First-principles data

When Ag3IrCl8 [C222] is calculated with HSE06, the largest magnitude of the magnetisation integrated over one Ag-centred atomic sphere is 0.35 Bohr magnetons and the largest magnitude of the magnetisation integrated over one Cl-centred atomic sphere is 0.16 Bohr magnetons.
When Pd₈PtGe₂ [C2/m] is calculated with r2SCAN, the interband ε2 at 3 eV is 11 and the interband ε2 at 5 eV is 5.9.
When MgInF₃ [C2/m] is calculated with r²SCAN+rVV10, the Pugh ratio (K/G) is 1.75, the vl is 3.25 km s⁻¹, the shear-wave speed cs is 1.85 km s⁻¹, the mean acoustic wave velocity is 2.06 km s⁻¹, the Debye temperature is 244 K and the minimum lattice thermal conductivity κ_min is 0.61 W m-1 K-1.
When BaLaMg₂ [Pmm2] is calculated with r2SCAN, the free-carrier plasma frequency is 2.71 eV, the rms band velocity at the Fermi level is 3.67 ×10⁵ m/s, the resistivity–mean free path product (ρλ) is 27.5 ×10⁻¹⁶ Ω m², the plasma frequency along the direction where it is lowest is 2.53 eV, the largest intraband plasma frequency is 2.89 eV and the electrical resistivity times electron mean free path (ρ·λ) for transport along the best axis is 25.2 ×10⁻¹⁶ Ω m².
We ran r2SCAN on Co₃Cu [R-3m] and found that its interband ε2 at 3 eV is 14 and its interband ε2 at 5 eV is 4.3.
When Na3Ca2USe6 [C2/m] is calculated with r²SCAN+rVV10, the electron mass parallel to the b-axis is 3.8 mₑ, the me* at 5° from the (100) plane normal is 8.6 mₑ and the electron mass 5° off the c-axis is 14 mₑ.
We ran r2SCAN on Co₂ZnSn₄ [R-3m] and found that its bulk modulus K is 96 GPa.
When elemental silicon [P2₁/m] is calculated with r²SCAN shifted to the HSE06 gap, the calculated E_onset − Eg is 1.23 eV, the direct absorption edge (α = 10 μm⁻¹) is 2.77 eV, the direct absorption coefficient at 589 nm is 1.3 per μm and the ideal PCE at 0.5 μm absorber thickness (direct transitions only) is 10.0 %.
We ran r2SCAN on ordered Sr₀.₅Ca₀.₅CuZn [P-3m1] and found that its reflectance at 450 nm is 70 %, its reflectance at 550 nm is 68 %, its reflectance at 633 nm is 67 % and its reflectance at 650 nm is 68 %.
When Na₃AmSb₂ [P-3m1] is calculated with r²SCAN+rVV10, the EFG tensor eigenvalue Vzz for Sb is 8.34 ×10²¹ V/m², the ηQ(Sb) is 0.00, the Sb quadrupolar coupling constant CQ (absolute value) is 109 MHz and the highest nuclear quadrupole resonance frequency of antimony is 32.8 MHz.
We ran r²SCAN+rVV10 on La₂YSb₃ [P-3m1] and found that its mean atomic volume is 33.0 Å³/atom.
When C6H14F4HfN2O2 [C2/c] is calculated with r²SCAN+rVV10, the mean N Bader volume is 11.0 Å³, the mean H Bader volume is 5.9 Å³, the mean Hf Bader volume is 9.9 Å³, the mean C Bader volume is 8.1 Å³, the mean O Bader volume is 15.6 Å³ and the mean F Bader volume is 17.1 Å³.
When Rb2PbPuBr8 [P2/m] is calculated with r²SCAN+rVV10, the local magnetic moment on Pu is 4.04 Bohr magnetons.
When YNb₂Ge₂ [I4/mmm] is calculated with r2SCAN, the interband ε2 at 0.5 eV is 20, the interband ε2 at 0.75 eV is 19, the interband ε2 at 1 eV is 17, the interband ε2 at 1.25 eV is 19, the interband ε2 at 1.5 eV is 22 and the interband ε2 at 2 eV is 25.
When Pt3Se4 [R-3m] is calculated with r²SCAN+rVV10, the Pt 5d contribution to N(EF) in states per eV per Pt atom is 0.22 and the Se 4p contribution to N(EF) in states per eV per Se atom is 0.33.
We ran r²SCAN+U on Ra₄Cu₂Sc₂O₉ [Fmmm] and found that its largest local spin moment inside an integration sphere is 0.43 Bohr magnetons.